At the r2SCAN+rVV10 level, the point defect Bi_Sn in SnCuHf (I4/mmm) (1 in 10) shows a ΔE_sub of 0.8 eV.
According to r2SCAN+SOC, the point defect Li_Ag in Cu6Ag (I4/mmm) (1 in 5) (remark: doubtful: it includes the strain energy of another functional's geometry) has a ΔE_sub of -0.8 eV.
At the PBEsol level, the point defect Ta_Nb in Al4Nb2Y (I4/mmm) (1 in 8) shows a ΔE_sub of 0.2 eV.
According to HSE06+D3(BJ), the point defect Br_S (next to 2 Sn and 1 Ti) in Sn2TiZrS8 (P2/m) (1 in 16) (remark: doubtful: it includes the strain energy of another functional's geometry) has a ΔE_sub of -0.4 eV.
At the LDA level, the point defect Hf_Zr in zirconium molybdate (ZrMo2O8) (C2/m) (1 in 4) (remark: doubtful: it includes the strain energy of another functional's geometry) shows a ΔE_sub of 0.2 eV.
According to PBEsol, the point defect Co_Ni in NiRh9Mn2 (P4/mmm) (1 in 4) (remark: doubtful) has a ΔE_sub of -0.1 eV.
According to r2SCAN, the point defect Pb_Zr in Zr3O (R-3c) (1 in 24) has a ΔE_sub of 1.2 eV.
At the r2SCAN level, Pt substituting for Ir (14-fold site) in Zr3Ir4 (R-3) (1 in 16) shows a ΔE_sub of -0.6 eV.